{"compound": "Pt3SSe5", "system": "neutral Pt_Se center (site 3 of 5) in a sheet, 27-atom cell, from the pure elements", "method": "PBE", "remark": "doubtful: it includes the strain energy of another functional's geometry", "formation energy [eV]": 1.8}
{"compound": "molybdenum diselenide (MoSe2)", "system": "Fe_Mo center in a sheet, 8.33% Fe", "method": "PBE", "height between the outermost atoms [Å]": 3.360, "mean distance from the doped site to its 6 nearest neighbours [Å]": 2.431, "change in area per atom [%]": -0.028}
{"compound": "ZnPtAs2", "space_group": "R3m, No. 160", "system": "(11-20) face, 4.0 Å film", "method": "PBEsol", "surface energy [J/m²]": 0.4}
{"compound": "TlTi5Se8", "space_group": "C2/m", "system": "neutral Ti vacancy (site 3 of 3), 28-atom cell, from the pure elements", "method": "PBE", "formation energy [eV]": 2.2}
{"compound": "CsRbTiF6", "space_group": "P3m1", "system": "(11-20) surface, 9.1 Å film", "method": "PBEsol", "surface energy [J/m²]": 0.3}
{"compound": "LaNi2P2", "space_group": "I4/mmm, No. 139", "system": "(100) face, 4.0 Å film", "method": "PBE", "surface energy [J/m²]": 1.2}
{"compound": "TaV2Mn3Sn2", "space_group": "Amm2, No. 38", "method": "LAK", "remark": "doubtful", "density of states within about 0.4 eV of the Fermi level [states/eV per atom]": 0.715, "spin polarisation near the Fermi level [%]": -7.57, "largest spin moment on one atom [μB]": 3.175}
{"compound": "Pt3PdSi4", "space_group": "Pm", "system": "neutral Pd vacancy, 32-atom cell", "method": "PBEsol", "density of states within about 0.4 eV of the Fermi level [states/eV per atom]": 0.266}
{"compound": "Rh2O3(II)-type indium(III) oxide", "method": "SCAN", "mean electron effective mass [electron masses]": 0.17, "experiment": "In2O3 (cubic, Ia-3): electron mass = 0.3 m_e"}
{"compound": "SnSi5Ge6", "space_group": "Pmm2, No. 25", "system": "P_Ge center (site 4 of 4), 1 in 12", "method": "r2SCAN", "remark": "doubtful: it includes the strain energy of another functional's geometry", "substitution energy [eV]": 0.2}
{"compound": "MnCoBi2Sb2", "space_group": "Pm, No. 6", "method": "SevenNet-l3i5 (machine-learned potential)", "bulk modulus [GPa]": 62}
{"compound": "Ca3LaSi8", "space_group": "P-4m2, No. 115", "method": "revPBE", "density of states within about 0.4 eV of the Fermi level [states/eV per atom]": 0.298}
{"compound": "chromium niobate (CrNbO4)", "space_group": "I41md, No. 109", "system": "(110) face, 7.0 Å film", "method": "MACE-MPA-0 (machine-learned potential)", "surface energy [J/m²]": 1.1}
{"compound": "NaAgClBr", "space_group": "R3m", "system": "(11-20) surface, 6.2 Å film", "method": "PBE", "ionization potential [eV]": 5.5}
{"compound": "Ta3Te2S4", "system": "atomically thin sheet", "method": "PBE", "density of states within about 0.4 eV of the Fermi level [states/eV per atom]": 0.463}
{"compound": "In5GaN6", "space_group": "P3m1, No. 156", "system": "neutral V_In center (site 2 of 5), 36-atom cell", "method": "PBEsol", "net spin moment of the cell [μB]": 3, "largest spin moment on one atom [μB]": 0.567}
{"compound": "hafnium nitride (HfN)", "space_group": "P63/mmc, No. 194", "system": "(10-10) face, 5.4 Å film", "method": "PET-MAD-S 1.6 (machine-learned potential)", "surface energy [J/m²]": 2.4}
{"compound": "Pb2SSe", "space_group": "P4mm, No. 99", "system": "(110) face, 18.4 Å film", "method": "PBE", "ionization potential [eV]": 4.5}
{"compound": "InGa3Te2Se2", "space_group": "P3m1, No. 156", "method": "PBE+D3(BJ)", "lattice constant a [Å]": 3.996, "lattice constant c [Å]": 16.40}
{"compound": "pyrite-type zinc diselenide", "space_group": "Pa-3, No. 205", "system": "(110) face, 6.6 Å film", "method": "PBE0@PBE", "ionization potential [eV]": 6.0}
{"compound": "Ga2NAs", "space_group": "P3m1, No. 156", "system": "(11-20) face, 7.2 Å film", "method": "r2SCAN", "remark": "doubtful: it includes the strain energy of another functional's geometry", "surface energy [J/m²]": 0.1}
{"compound": "AgCuAl", "space_group": "Imm2", "system": "(010) surface, 7.9 Å film", "method": "PBEsol", "surface energy [J/m²]": 1.5}
{"compound": "Al2Si2O7", "space_group": "C2/c", "system": "(001) surface, 8.8 Å film", "method": "PBE0@PBE", "theoretical band gap [eV]": 7.2}
{"compound": "TiSiO4", "space_group": "C2", "method": "HSE06", "theoretical widest gap near the Fermi level [eV]": 5.598, "theoretical gap between filled and empty levels [eV]": 5.598}